Calculated properties

compound & case & method & remark & result \\
\hline
O_i point defect near the interface of a-HfO$_{2}$ on a-InGa$_{3}$Zn$_{2}$O$_{8}$ & depth 0.1 Å in a-HfO$_{2}$ from interface 2, q = +2: 1 Hf and 2 O neighbours, q = -2: 2 Hf and 1 In neighbours & HISS & one site in one model; a metastable level in HSE06; the same calculation in HSE06 missed its lab check & transition level above valence band of amorphous InGa3Zn2O8 (0/-1) 2.91 eV \\
N replacing O near the interface of an amorphous Al$_{2}$O$_{3}$ layer on amorphous InGa$_{3}$Zn$_{2}$O$_{8}$ & a-InGa$_{3}$Zn$_{2}$O$_{8}$ side, 1.1 Å from interface 1, local coordination 2 Ga + 1 In & r²SCAN & one site in one model; the glass itself may hold the carrier; includes a wider rearrangement of the stack; not converged with the cell's size; an unsure charge correction; its depth differs with its charge; the same calculation in HSE06 missed its lab check & transition level above valence band of amorphous InGa3Zn2O8 (+5/+4) 0.46 eV; transition level above valence band of amorphous InGa3Zn2O8 (+4/+3) 0.80 eV \\